Simulation summary

crystal; case; theory; remark; infrared intensity (per cell, summed over both in-plane directions) [km/mol]
amorphous SiO2 slab bearing 4.1 OH per square nanometer of surface; "band of the Si-O stretch of O bonded to Hf and Si (mixed with the Si-O stretch of OH bonded to Si; antisymmetric Hf-O stretch of O bonded to Hf and Si; the lower in wavenumber of 2 such; one mode per cell) at the reacting site after the step O-H* + O-HfBr3* → (O)2HfBr2* + HBr (earlier: HfBr4 binds at O-H and loses Br as HBr), in-plane cell area of 1.5 nm²"; GGA-PBEsol; "not checked against measurements; one small patch, and a learned potential made the glass; the product may have lower forms; rough, from few k-points"; 780